Calculated properties

HISS predicts that a peroxide-type STH defect (q = +2) in a-InGaZnO₄ (270 K/ps quench) (remark: a learned potential made the glass; not checked against measurements, and a related check on crystals missed) has a standard deviation over sites at the top of the valence band of the transition level (+2/0) of 0.07 eV and a standard deviation over sites at the top of the valence band of the transition level above valence band (+2/0) of 0.15 eV.